HSE gives the B<sub>Si</sub>-N<sub>O</sub> associate in hafnon (hafnium silicate) (charge -1, spin 1/2, about Cs symmetry) a net spin on all the B atoms of 0.00 electrons, a net spin on all the Hf atoms of 0.00 electrons, a net spin on all the N atoms of 0.87 electrons, a net spin on all the O atoms of 0.13 electrons and a net spin on all the Si atoms of 0.00 electrons.